Computed values

Crystal	Symmetry	System	Method	Remark	Electron affinity χ [eV]	expt.
Sb4SeTe5	Cm	(010) surface, 4.2 Å film	PBE+D3(BJ)	-	3.27	-
rock-salt BaS	Fm-3m	(110) surface, 20.2 Å film	DFT (PBEsol)	-	2.30	BaS (cubic, Fm-3m): electron affinity = 0.84 eV (800 K)
ZrSSe	-	nanosheet	HSE06 hybrid DFT	-	4.97	-
4H-tin(IV) sulfide	-	nanosheet, 2L	HSE06 hybrid DFT	-	5.05	SnS2 (P-3m1): electron affinity = 4.24 eV
GaAlO3	R3c	(11-20) surface plane, 9.8 Å thick	DFT-LDA	-	5.15	-
β-silicon nitride	-	(0001) surface plane, 7.3 Å thick	SCAN	-	3.81	Si3N4 (amorphous): electron affinity = 2.1 eV
YNbO4	Imm2	(010) surface, 9.9 Å film	HSE06@PBE	-	2.71	-
YScN2	C2/m	(010) surface, 6.6 Å film	HSEsol	-	1.62	-
digold trioxide	Fdd2	(010) surface plane, 12.8 Å thick	HSE06@PBE	-	6.21	-
Pb2SSe	R-3m	(11-20) surface, 8.5 Å film	HSE06@PBE	-	3.27	-
In3Se2S	Cm	nanosheet, 1L	PBE+D4	-	4.36	-
GeSiO4	P2_1/c	(010) surface plane, 6.6 Å thick	revPBE+D3	-	5.34	-
Hg3Zn2SeTe4	Cm	(010) surface plane, 6.7 Å thick	DFT (PBE)	-	4.14	-
Cr2I3Br3	-	nanosheet	DFT (PBE)	doubtful	4.91	-
MnHgSeTe	P3m1	(11-20) surface plane, 4.4 Å thick	DFT (PBEsol)	not the ground state	4.32	-
InGaO3 II	-	(10-10) surface plane, 8.6 Å thick	DFT (PBEsol)	-	5.13	-